Computed values

Task: estimate the r2SCAN meta-GGA result for the (11-20) surface of Zr3VFe8 in R3m.
Answer: surface energy 2.42 J/m²

Task: estimate the G₀W₀@r2SCAN result for Hf4 N4 Ti1 in I4/m.
Answer: lifetime of electrons at 2 eV by G0W0 5.9 fs, inelastic mean free path of electrons at 2 eV by G0W0 2.5 nm, inelastic mean free path of electrons at 5 eV by G0W0 0.6 nm, lifetime of holes at 2 eV by G0W0 4.4 fs and inelastic mean free path of holes at 2 eV by G0W0 1.5 nm

Q: What does r2SCAN meta-GGA give for In3 La1 in Pm3̄m?
A: The net magnetic moment is 0.00 μB per atom.

Task: estimate the r2SCAN meta-GGA result for Cu2 Te3 (201̄) in C2/m.
Answer: work function 4.81 eV

Task: estimate the Monte Carlo on r2SCAN's valleys result for chalcopyrite ZnSiAs₂ (bands: r2scan, direction: fastest, kelvin: 300, field: 100, length: 50).
Answer: electron mobility along the field by Monte Carlo 220 cm²/(V s)

Task: estimate the r2SCAN+rVV10 result for Ca2 N8 Si5 in Cc.
Answer: shear modulus 97 GPa and Young's modulus 245 GPa

Task: estimate the r2SCAN+rVV10 result for Mg1 Mo3 S4 in P1̄.
Answer: bulk modulus 98 GPa

Task: estimate the r2SCAN+rVV10 result for ternary skutterudite Ge₃Ir₂Se₃ (101̄4).
Answer: surface energy 1.39 J/m²

Task: estimate the r2SCAN meta-GGA result for Nb₂BS MAX phase (0001).
Answer: work function 5.10 eV

Q: What does PBE0 give for Ba1 O4 in P1̄ (remark: the magnetic order is undecided)?
A: The net magnetic moment is 0.40 μB per atom.

Task: estimate the r2SCAN+rVV10 result for O2 Sc1 Tl1 (001) in Pmmn.
Answer: ionization potential 4.48 eV

Q: What does r2SCAN meta-GGA give for Ge1 O4 V1 in I4₁md?
A: The density is 5.44 g/cm³, the energy above competing phases is 10 meV/atom and the cohesive energy is 5.54 eV/atom.

Q: What does HSE06 hybrid DFT give for thortveitite-type Cd₂As₂O₇?
A: The net magnetic moment is 0.00 μB per atom.

Task: estimate the HSE06 hybrid DFT result for Ag1 O2 Sr1 in C2/m (remark: without LO-TO splitting).
Answer: highest zone-center phonon frequency 524 cm⁻¹

Q: What does r2SCAN meta-GGA give for F5 K2 V1 in P4/mmm?
A: The net magnetic moment is 0.00 μB per atom.

Task: estimate the r2SCAN meta-GGA result for Al2 Ca1 Ge2 O8 (101̄0) in P3̄.
Answer: surface energy 1.12 J/m²

Q: What does HSE06 hybrid DFT give for Ca4 Mn1 Te5 in I4̄?
A: The calculated band gap is 3.29 eV.

Q: What does HSE06 hybrid DFT give for delafossite LuAgO2 in R-3m?
A: The static dielectric constant is 9.7.

Task: estimate the r2SCAN+U result for A-site-ordered perovskite SmCu₃Fe₄O₁₂ (remark: 4f moments left out).
Answer: net magnetic moment 0.00 μB per atom

Task: estimate the r2SCAN+rVV10 result for ZrTe4 in P21/m (temperature: 300).
Answer: lattice thermal conductivity in its best direction at 300 K by the Boltzmann equation in r2SCAN 4.18 W/(m K), mean lattice thermal conductivity with one isotope of each element at 300 K by the Boltzmann equation in r2SCAN 2.14 W/(m K), share of the heat-carrying phonons' scattering that is by four-phonon collisions at 300 K by the Boltzmann equation in r2SCAN 6.6 %, free path beyond which half of the heat is carried at 300 K by the Boltzmann equation in r2SCAN 33.4 nm, lattice thermal conductivity along a at 300 K by the Boltzmann equation in r2SCAN 0.97 W/(m K) and lattice thermal conductivity along b at 300 K by the Boltzmann equation in r2SCAN 4.18 W/(m K)

Q: What does r2SCAN, for the best-conducting or the mean polarisation give for ordered AuIn₀.₅Ga₀.₅ in Pmmn?
A: The energy of the lowest plasmon for the best-conducting or the mean polarisation is 9.35 eV.

Task: estimate the HSE06 hybrid DFT result for Cl1 Li1 O4 in Cmcm.
Answer: calculated least direct gap 8.45 eV

Q: What does r2SCAN+rVV10 give for scheelite-type NaYMo₂O₈ in I4̄?
A: The shear modulus is 41 GPa and the Young's modulus is 108 GPa.

Task: estimate the r2SCAN+DMFT at 600 K with no U on the anions and a fixed double counting result for Nd2CoN3 in Immm (double counting: fixed, bands: r2scan, kelvin: 600).
Answer: resistivity's change with a tenth of the assumed scattering rate 55 %